Calculated properties

O vacancy in the interfacial region of orthorhombic HfO2(100) on amorphous SiO2, 5.0 Å into the amorphous SiO2 from interface 1, total charge 0, reaction: Si-Si + a free H atom → Si• + H-Si, or a bridge of H | RPBE (remark: one path at one site in one model; an end point may not be fully relaxed; may include a change elsewhere in the stack; the start is hardly a minimum; not checked against measurements) | initial-state energy referenced to the neutral site and a free hydrogen atom: 0.14 eV